First-principles data

* SrMgPt (Pnma): DFT-r2SCAN η of the EFG at Mg 0.29
* Ca2AlOsO6 (P21/c): DFT-r2SCAN η of the EFG at Al 0.10
* BaPt3GaSi (Cmcm): DFT-r2SCAN η of the EFG at Ba 0.43
* Pd2PtZn8 (C2/m): DFT-r2SCAN η of the EFG at Pd 0.22, electric field gradient (EFG) Vzz at platinum nuclei -7.08 ×10²¹ V/m², η of the EFG at Pt 0.10
* Ta2RhPt6 (C2/m): DFT-r2SCAN η of the EFG at Ta 0.97
* PdPtSb6 (C2/m): r2SCAN+rVV10 η of the EFG at Pd 0.35, electric field gradient (EFG) Vzz at platinum nuclei -1.70 ×10²¹ V/m², η of the EFG at Pt 0.90
* Pd2Ag3Au4 (C2/m): DFT-r2SCAN η of the EFG at Pd 0.29
* KPb2IrO6 (Pnnm): DFT-r2SCAN η of the EFG at Pb 0.35
* Nb2RhPt (P4/mmm): DFT-r2SCAN η of the EFG at Nb 0.43, electric field gradient (EFG) Vzz at platinum nuclei -3.79 ×10²¹ V/m², η of the EFG at Pt 0.00
* WPd2Pt3 (Cmmm): DFT-r2SCAN η of the EFG at W 0.51
* Cr4Rh4Ir5 (I4/m): DFT-r2SCAN η of the EFG at Rh 0.23
* RbPtUTe3 (Cmcm): r2SCAN+rVV10 η of the EFG at Rb 0.10, electric field gradient (EFG) Vzz at platinum nuclei -15.3 ×10²¹ V/m², η of the EFG at Pt 0.41